Simulation summary

1. rhombohedral lanthanum aluminum oxide (space group R-3c): mBJ hole mass (harmonic mean over directions) 1.832 m_e
2. Zn3STe2 (space group I-4m2): PBEsol hole mass (harmonic mean over directions) 0.211 m_e, shear modulus (Hill average) 26.37 GPa, Young's modulus (Hill average) 68.63 GPa, elastic constant C11 100.8 GPa, elastic constant C12 27.58 GPa
3. zinc-blende boron monophosphide (space group F-43m), at p = 12 GPa: GLLB-SC hole mass (harmonic mean over directions) 0.291 m_e
4. BeZnS2 (space group P3m1), +3% strain applied along the [0001] axis: LDA (VWN) hole mass (harmonic mean over directions) 0.517 m_e
5. rock-salt CaTe (space group Fm-3m), at 1 GPa: r2SCAN hole mass (harmonic mean over directions) 0.347 m_e
6. GaB2P3 (space group P3m1): r2SCAN hole mass (harmonic mean over directions) 0.281 m_e
7. TaInN2 (space group P3m1): PBE (remark: doubtful: the gap is so narrow that the bands may be inverted) hole mass (harmonic mean over directions) 0.388 m_e
8. zircon-type hafnium orthosilicate: r2SCAN hole mass (harmonic mean over directions) 2.275 m_e
9. GaAl2NP2 (space group P3m1): r2SCAN+rVV10 hole mass (harmonic mean over directions) 0.318 m_e
10. c-boron nitride, -2% (001) biaxial strain: non-SCC DFTB (tight binding) hole mass (harmonic mean over directions) 0.625 m_e, energy relative to the unstrained cell 11.67 meV/atom, mean in-plane stress, positive in tension -15.39 GPa
11. B4 zinc(II) oxide, +2.25% biaxial strain in (0001), no Poisson relaxation: PW91 hole mass (harmonic mean over directions) 0.425 m_e [expt.: unstrained ZnO (wurtzite, P63mc): hole mass 0.59 m_e]
12. wurtzite cadmium(II) sulfide: LDA hole mass (harmonic mean over directions) 0.290 m_e [expt.: hole mass 0.8 m_e (300 K)]
13. ZrSiC2 (space group P3m1), +2.4% strain applied along the [11-20] axis: PW91 hole mass (harmonic mean over directions) 0.318 m_e
14. cubic perovskite CsCdF3 (space group Pm-3m), -1% biaxial strain in the (001) plane: r2SCAN (remark: doubtful) hole mass (harmonic mean over directions) 1.044 m_e
15. fluorite calcium difluoride: PBE+D3 hole mass (harmonic mean over directions) 2.020 m_e
16. w-aluminium nitride, +2% (0001) biaxial strain: LDA hole mass (harmonic mean over directions) 0.653 m_e
17. A-type yttrium(III) oxide: PBE (remark: doubtful) hole mass (harmonic mean over directions) 0.907 m_e
18. InAlP2 (space group P3m1), at the lattice parameters of GaAlP2: LDA hole mass (harmonic mean over directions) 0.351 m_e
19. HfSiS4 (space group I41/amd): PBE hole mass (harmonic mean over directions) 0.962 m_e
20. rock-salt SrS (space group Fm-3m), -0.5% uniaxial strain along [001]: optB86b-vdW hole mass (harmonic mean over directions) 0.519 m_e, energy relative to the unstrained cell 0.297 meV/atom, uniaxial stress, positive in tension -0.619 GPa
21. Cd2SSe (space group P-4m2), -1% uniaxial strain along [001]: rev-vdW-DF2 hole mass (harmonic mean over directions) 0.180 m_e, energy relative to the unstrained cell 0.194 meV/atom, uniaxial stress, positive in tension -0.221 GPa
22. half-Heusler TiNiSi, ε = +2.4% along [001], all other strain components zero: PBEsol hole mass (harmonic mean over directions) 1.089 m_e, energy relative to the unstrained cell 6.481 meV/atom, uniaxial stress, positive in tension 6.375 GPa
23. Al2BP3 (space group I-4m2), -1% strain applied along the [100] axis: LDA hole mass (harmonic mean over directions) 0.337 m_e
24. Sc3AlN4 (space group I4/mmm), +0.5% (001) biaxial strain: LAK hole mass (harmonic mean over directions) 0.372 m_e
25. GaAl2P2As (space group I-4m2): revPBE hole mass (harmonic mean over directions) 0.272 m_e
26. rock-salt calcium monoselenide, at p = 4 GPa: LDA hole mass (harmonic mean over directions) 0.341 m_e, shear modulus (Hill average) 42.75 GPa, Young's modulus (Hill average) 107.4 GPa, elastic constant C11 173.7 GPa, elastic constant C12 23.15 GPa
27. CuAu-ordered GaAlN2: LDA hole mass (harmonic mean over directions) 0.537 m_e
28. Ga2AlP2Sb (space group I-4m2): PBEsol hole mass (harmonic mean over directions) 0.162 m_e, shear modulus (Hill average) 40.98 GPa, Young's modulus (Hill average) 103.4 GPa, elastic constant C11 138.2 GPa, elastic constant C12 27.93 GPa
29. In2GaN3 (space group P-3m1): r2SCAN hole mass (harmonic mean over directions) 0.603 m_e
30. TiSi3C4 (space group P-4m2): PBE hole mass (harmonic mean over directions) 0.660 m_e
31. RbLiS (space group P4/nmm): LDA hole mass (harmonic mean over directions) 0.981 m_e
32. sinoite (disilicon dinitride oxide), at p = 8 GPa: r2SCAN hole mass (harmonic mean over directions) 1.559 m_e